DFT results

crystal & space group & case & functional & result \\
\hline
double perovskite UCaSr$_{2}$O$_{6}$ & - & temperature: 300, mass of: Sr, mass: 40.1 & Boltzmann equation in r²SCAN, with Sr's mass set to 40.1 & coherence fraction κ$_{C}$/(κ$_{P}$ + κ$_{C}$) at 300 K from r2SCAN BTE calculations with one element's mass modified 14.59 %; four-phonon contribution to the total scattering rate of heat-carrying phonons at 300 K with one element's mass modified (BTE, r2SCAN) 12.9 %; κ-weighted median phonon MFP at 300 K with mass substitution on one element (Boltzmann transport, r2SCAN meta-GGA) 31.7 nm; κ$_{ph}$,a (300 K, r2SCAN BTE, modified mass for one atomic species) 3.47 W/m·K; κ$_{L}$ along b at 300 K (r2SCAN, phonon BTE, modified mass for one element) 3.22 W/m·K; c-axis lattice thermal conductivity at 300 K from the Boltzmann transport equation in r2SCAN with the atomic mass of one element altered 3.27 W/m·K \\
In$_{6}$PtGe$_{2}$O$_{9}$ & #225 & - & DFT-r2SCAN & formation energy per atom -1.63 eV atom⁻¹ \\
famatinite Cu$_{3}$SbS$_{4}$ & - & - & DFT-r2SCAN & charge-current spin polarization P$_{j}$ (majority spin positive) 0.00 %; smallest principal plasma frequency 0.87 eV; max. eigenvalue of the ω$_{p}$ tensor 1.03 eV; product of bulk resistivity and electron mean free path 129.3 10⁻¹⁶ Ω m²; resistivity–mean free path product along the most favorable axis 121.4 10⁻¹⁶ Ω m²; product of bulk resistivity and mean free path along the least favourable axis 148.9 10⁻¹⁶ Ω m² \\
SnAg$_{3}$Mg$_{4}$ & #166 & - & DFT-r2SCAN & net magnetization 0.00 μB/atom \\
ordered Cs$_{0.75}$Rb$_{0.25}$O$_{2}$ & #121 & - & DFT-r2SCAN & rigidity modulus 3 GPa; Young's modulus 8 GPa \\
SnTi$_{3}$O$_{8}$ & #3 & - & G0W0 with spin-orbit coupling & calculated band gap 3.72 eV \\
Zr$_{6}$ScN$_{8}$ & #225 & compare: mixture & RPBE & RPBE band gap 0.00 eV \\
W$_{3}$Bi$_{17}$O$_{34}$ & #1 & - & r²SCAN+U, with HSE06's ε∞ & static dielectric constant ε$_{0}$ 27.6 \\